{"formula": "S2 Sb3", "sg": "No. 166", "xc": "SCAN+rVV10", "density of states within about 0.4 eV of the Fermi level [states/eV per atom]": 0.513}
{"formula": "Ba1 Co1 Mg2", "sg": "No. 63", "xc": "LDA (VWN)", "density of states within about 0.4 eV of the Fermi level [states/eV per atom]": 0.972, "largest spin moment on one atom [μB]": 0.000}
{"formula": "C15 TiCr2", "xc": "r2SCAN+rVV10", "density of states within about 0.4 eV of the Fermi level [states/eV per atom]": 0.575}
{"formula": "As1 Sb1 Se2 U2", "sg": "No. 115", "case": "1 + 1 superlattice", "xc": "PBEsol", "density of states within about 0.4 eV of the Fermi level [states/eV per atom]": 1.828, "spin polarisation near the Fermi level [%]": 81.10, "largest spin moment on one atom [μB]": 2.121}